Calculated properties

- magnesium and titanium co-doped AlN, hexagonal BN-like polymorph with planarity enforced, 8.33% and 8.33% of cation sites respectively, clamped to the wurtzite phase's (0001) plane at -1% biaxial strain, one quasi-random Al40Mg4Ti4N48 cell: HSE06 on r2SCAN+rVV10 geometries (remark: not checked against measurements) valence band maximum relative to that of the wurtzite film, aligned at the anions 1.26 eV, anion-aligned CBM shift from the wurtzite film 0.24 eV